DFT results

- (11-20)-oriented Y6Ni20P13 surface [P-6], terminated by Y (out of YP), with P (out of YP2), Ni, Ni, P, Ni and 2 Ni beneath: r2SCAN work function 3.28 eV
- (10-11)-oriented Hg4CdTe5 surface [P3m1], Te-terminated, with Te, Hg, Hg, Te, Te and Cd beneath: r²SCAN+rVV10 work function 4.87 eV
- (111)-oriented Mg3W2Al18 surface [Fd-3m], terminated by 3 Al, with 3 Al and Mg beneath: r2SCAN work function 4.43 eV
- (100)-oriented L12 ScIn3 surface, ScIn-terminated, with 2 In beneath: r2SCAN work function 3.74 eV